VTiS2, slab cut parallel to the (010) plane, about 12 Å thick (on the ordered crystal's own axes) / PBE / work function: 2.78 eV
Mn3Zn2Al (P4/mmm), (110) surface, 5.8 Å film / PBE / surface energy per unit area: 1.64 J m⁻²
SiGe (Ama2), (010) surface, 11.1 Å film, hydrogen-capped / WC / VBM depth below vacuum: 4.67 eV
Heusler AlRu2Nb, neutral Al_Ru, 32-atom cell / PBEsol (remark: doubtful) / DOS within ~0.4 eV of E_F: 0.189 states/eV per atom
monoclinic ordered W0.5Mo0.5SSe (No. 8), free-standing 2D crystal, 1 layer / PBE+D3(BJ) / VBM depth below vacuum: 5.43 eV
2H-WTe2, free-standing 2D crystal, 1 layer / rSCAN / VBM depth below vacuum: 4.86 eV
Li2AgIn (F-43m), (110) surface, 9.2 Å film / PBEsol / work function: 3.96 eV
Mo2S3Te (P3m1), Sb substituting for Te, 1 in 4 / PET-OMat-S+D3(BJ) (machine-learned potential) / substitution energy: 0.51 eV
rhombohedral In2CdPdLi4 (No. 160), neutral Cd_Li (site 2 of 4), 32-atom cell, from the pure elements / PBEsol (remark: doubtful: it includes the strain energy of another functional's geometry) / ΔE_f: 0.12 eV
cubic CoIrV6 (No. 200) / TPSS / DOS within ~0.4 eV of E_F: 0.907 states/eV per atom
Al2SeS (P63mc), sheet, 2 layers / PBEsol+D3(BJ) (remark: doubtful) / electron affinity χ: 4.30 eV
orthorhombic Ni2Fe3 (No. 71), (001) surface plane, 6.7 Å film / MEAM (force field) / surface energy per unit area: 2.20 J m⁻²
trigonal SnSi2CGe2 (No. 156), neutral H_i, under -2% of biaxial strain in the (0001) plane (on the ordered crystal's own axes), 54-atom cell, from the pure elements / PET-OMAD-S (machine-learned potential) / ΔE_f: 0.71 eV
B20 NiSi, (001) surface plane, 4.5 Å film / r2SCAN / surface energy per unit area: 1.02 J m⁻²
monoclinic ordered NiGe0.5Si0.5 (No. 11) / PBEsol / unit-cell edge length a: 5.177 Å / b: 3.415 Å / unit-cell parameter c: 5.641 Å / conventional unit cell angle β: 90.08 °
ZnHgS2 (P-4m2) / HSE06 / theoretical bandgap energy: 1.62 eV
orthorhombic perovskite RuSrO3, (100) surface plane, 8.2 Å film / PBEsol / average nearest-neighbor distance ⟨d_NN⟩: 2.027 Å / slab thickness between the outermost nuclei: 7.543 Å / minimum interatomic distance: 1.845 Å
orthorhombic ordered WGe0.5Si1.5 (No. 65), neutral H_i, 24-atom cell, from the pure elements / PW91 (remark: doubtful: it includes the strain energy of another functional's geometry) / ΔE_f: 1.48 eV
Fe3Al2Si3 (P-1), Bi substituting for Si (11-fold site), 1 in 12 / PBEsol / unit-cell edge length a: 4.634 Å / b: 6.329 Å / unit-cell parameter c: 7.524 Å / mean distance between the dopant and its 11 nearest neighbours: 2.673 Å / atomic volume change ΔΩ/Ω_0: 4.195 %
orthorhombic PdRbCsBrCl5 (No. 44) / r2SCAN (remark: doubtful) / effective mass of electrons: 0.76 m_0
trigonal ordered Sn0.25Si0.75C (No. 156), N_C (site 1 of 4), under -1.5% of biaxial strain in the (0001) plane (on the ordered crystal's own axes), 1 in 16 / optB88-vdW (remark: doubtful: it includes the strain energy of another functional's geometry) / substitution energy: 0.08 eV
monoclinic ordered Ta0.25Nb0.75As0.25P0.75 (No. 8), O_P (site 3 of 3), 1 in 9 / r²SCAN+D3(BJ)-ATM / DOS within ~0.4 eV of E_F: 0.236 states/eV per atom
SeS2 (C2) / HSE06@PBE / theoretical bandgap energy: 2.12 eV
hexagonal ZnSe, (10-10) surface plane, 13.8 Å film / PBE+D3(BJ) / electron affinity χ: 3.90 eV [experiment: ZnSe (F-43m): electron affinity 4.09 eV (approximate value)]
hexagonal ordered Sc0.5Al0.5N (No. 187), (11-20) surface plane, 7.0 Å film / LDA / average nearest-neighbor distance ⟨d_NN⟩: 1.945 Å / slab thickness between the outermost nuclei: 5.489 Å / minimum interatomic distance: 1.843 Å
orthorhombic ordered In0.6Ga0.4P0.4As0.6 (No. 44) / LAK (remark: doubtful: it includes the strain energy of another functional's geometry) / mixing enthalpy with respect to Imm2 Ga5P2As3 and Imm2 In5P2As3: 28.25 meV atom⁻¹
monoclinic CuNi4Co (No. 8) / PBE / DOS within ~0.4 eV of E_F: 1.350 states/eV per atom / electron spin polarization in an energy window around E_F: -68.70 % / maximum local spin moment: 1.765 μ_B / mixing enthalpy with respect to Cm Co5Cu and Cm Ni5Cu: -5.222 meV atom⁻¹
zinc-blende AlP (F-43m), (110) surface, 7.8 Å film / PET-MAD-S 1.6 (machine-learned potential) / surface energy per unit area: 0.99 J m⁻²
InSb, (110) surface plane, 18.8 Å film / PBE / electron affinity χ: 4.25 eV [experiment: electron affinity 4.59 eV (single crystal, (110) face, photoelectric threshold minus gap)]
monoclinic WSnO5 (No. 8), Hf_Sn (site 2 of 3), 1 in 6 / r2SCAN / theoretical largest eigenvalue gap in the neighborhood of the Fermi level: 2.488 eV / theoretical electronic gap between occupied and empty levels: 2.488 eV
monoclinic PtHfSe3Te (No. 6) / LDA / DOS within ~0.4 eV of E_F: 0.243 states/eV per atom
trigonal ordered Sn0.25Si0.625Ge0.125 (No. 156) / PBEsol / DOS within ~0.4 eV of E_F: 0.087 states/eV per atom